First-principles data

| crystal | space group | case | method | calculated bandgap energy [eV] |
|---|---|---|---|---|
| GeSiO4 | Cc | +2% biaxial strain in the (100) plane, other dimensions held | HSE06@PBE | 6.54 |